NaVF4 (space group P21/c), (001) surface, 3.7 Å film by r2SCAN => electron affinity 3.0 eV